compound  space group  case  theory  remark  result
hexagonal La2O3  P-3m1  Al on La's site next to a vacancy of La, charge -3, atom: O with 1 Al at 1.79 Å and 2 La at 2.30 Å, 1.8 Å from the defect  HSE06 ΔSCF on r2SCAN geometries  such values missed their lab check  core-level O 1s binding-energy shift (relative to the same site in the perfect crystal) -0.28 eV; core-level O 1s binding-energy shift (relative to the mean over O's sites in the perfect crystal) -0.14 eV
bare AlAs (001) slab with a c(4×4)β surface reconstruction  -  reaction AsH2C(CH3)3(g) → AsHC(CH3)3* + H* (dissociative adsorption) at the two atoms of one dimer (bare As and bare As), dimer at the centre of its block, simulation cell of 1.28 nm²  HSE06-D3(BJ)//r2SCAN+rVV10  not checked against measurements; other bonds change too  reaction energy (from the separated reactants to the product) 0.60 eV
rutile SnO2  -  Ag substituting for Sn (Ag_Sn), charge 0, spin 1/2, about C2h symmetry, nucleus: Sn with 6 O at 2.02 to 2.07 Å, 3.74 Å from the atom with the most spin, mean of 2 alike  HSE06  the isotropic part lacks core polarization  isotropic ¹¹⁹Sn hyperfine coupling a 84.2 MHz; axial ¹¹⁹Sn hyperfine coupling b (A∥ = a + 2b) -4.25 MHz
aqueous conversion of [Mg(C2H5O7P2)(H2O)4]⁻ (octahedral, singlet, ligand bound by 2 phosphoryl O, protonated at alcohol O and phosphoryl O) to [Mg(C2H5O7P2)(H2O)3]⁻ (square pyramidal, singlet, ligand bound by 2 phosphoryl O, protonated at alcohol O and phosphoryl O)  -  balanced by liquid water; ligand, in any protonation state: 1-hydroxyethane-1,1-diphosphonate  r2SCAN-D4/SMD//B3LYP-D4 with no outer waters  not checked against measurements  standard Gibbs energy change at 25 °C 19.4 kJ/mol
the reaction Al(CH3CH(CH2)CH3)3* → Al(CH3CH(CH2)CH3)2* + CH3CH(CH2)CH3* on Al-terminated RuAl(100) precovered with 1.9 tmm per nm²  -  1.61 nm² cell, tmm: trimethylenemethane  harmonic transition-state theory on RPBE//rev-vdW-DF2  any barrier to entering the layer is left out; may be too fast, as any rise to the separated fragments isn't counted  log10 of the reaction probability per collision from the gas (300 °C, if the layer doesn't block it) -26.0
Cl_O-doped cubic SrTiO3 (Pm-3m) at 4.17% O-site occupancy (2.1×10^21 cm^-3)  -  periodic dopants in the neutral charge state, lattice vectors of the r2SCAN-relaxed undoped host, spin-orbit effects omitted  HSE06 on r2SCAN geometries  not checked against measurements; forms that distort the whole host were lower  number of free electrons per dopant 1
Ir(111)-(2×2) with 0.25 ML of O in fcc sites  -  surface Ir atom (bonded to 9 Ir, and to N of the adsorbate; 1.1 Å below the adsorbate-free surface's top heavy atom) beside intact adsorbed HNEtMe, adsorbed at an areal density of 0.98/nm²  r2SCAN on r2SCAN+rVV10 geometries  -  Bader charge of Ir (ground state) 0.12 e; Bader charge of Ir (with the core hole, counting its charge) -0.04 e
alpha-Al2O3  -  interstitial Ta atom (Ta_i), charge -1, spin 1, about C1 symmetry, nucleus: Al with 3 O at 1.78 to 1.90 Å, 2.61 Å from the atom with the most spin  DD-PBE0 on HSE06 geometries  this charge is never the stable one; the ground state is unsure; the isotropic part lacks core polarization  isotropic ²⁷Al hyperfine coupling a 44.8 MHz; axial ²⁷Al hyperfine coupling b (A∥ = a + 2b) 6.56 MHz
tetragonal ZrO2 in P42/nmc with non-compensating O vacancies at 1.56% of the O sites  -  coherent with the polar phase's (001) plane at +2% biaxial strain, in its own energetically preferred orientation, Zr32O63 simulation cell  r²SCAN  the same calculation in r2SCAN+rVV10 missed its lab check; the tetragonal cell is distorted, and is tetragonal only on average  energy relative to the polar Pca21 film -29.3 meV per formula unit
ceria (CeO2)  -  Be substituting for Ce (Be_Ce)  HSE06  -  distance from the Be atom to its nearest neighbour, O (charge -2) 1.57 Å; displacement of the Be atom from the lattice site (charge -2) 1.25 Å
CuAu-I ordered InGaAs2  P-4m2  Ir on Ga's site, an ordered alloy, in its lowest form at each charge  DD-r2SCAN  not checked against measurements  lowest principal value of the elastic dipole (positive if it expands the crystal) (charge +2, Fermi level at the valence band top) -2.9 eV; middle principal value of the elastic dipole (positive if it expands the crystal) (charge +2, Fermi level at the valence band top) 1.9 eV; highest principal value of the elastic dipole (positive if it expands the crystal) (charge +2, Fermi level at the valence band top) 1.9 eV
Lu7Pd2Te2  Imm2  r2SCAN structure, axes a < c < b  r2SCAN with spin–orbit coupling  -  mean Fermi velocity 2.69 ×10⁵ m/s